Crystal, Space group, System, Theory, Remark, Nb 3d core-level binding energy shift relative to substitutional Nb on the W site in charge state -1 [eV]
2H-WS2, P63/mmc, "N on S's site next to Nb on W's site, 2H polytype, at the measured lattice, charge 0, atom: Nb with 1 N at 2.03 Å and 5 S at 2.45 to 2.48 Å, part of the defect", HSE06 ΔSCF on r2SCAN geometries, "such values missed their lab check, which had only other elements", 0.53